Calculated properties

crystal	symmetry	theory	cell volume per atom [Å³/atom]
triclinic WTi7Ga8O28	P1, triclinic	HSE06	13